- Co (Fm-3m), ledge along [010] on the (100)-oriented surface, vicinal model: unreconstructed (401), single-height steps, terrace width = 6.9 Å: RPBE on rescaled PBEsol geometries (remark: the same calculation in r2SCAN+rVV10 missed its lab check) step formation energy per period 367 meV, step formation energy per length 103.4 meV/Å